| formula | space group | case | theory | remark | result |
|---|---|---|---|---|---|
| BiSbTe3 | P2/m | Ge incorporated on the Te sublattice, an ordered alloy, on the 2n site with 1 Sb + 2 Bi neighbours at a mean 3.04 Å, with the pure elements as reservoirs | rev-vdW-DF2 with HSE06 band edges | an unsure finite-size correction; not checked against measurements | formation energy with Fermi level in mid gap 1.12 eV; most stable charge with Fermi level in mid gap -2 e |
| In3AlAs4 | P-43m | interstitial Ag, an ordered alloy, with the pure elements as reservoirs | HSE06 | a lower state may be missing; not checked against measurements | formation energy with Fermi level in mid gap 1.08 eV; most stable charge with Fermi level in mid gap 1 e; formation energy with Fermi level at valence band top (charge +1) 0.56 eV |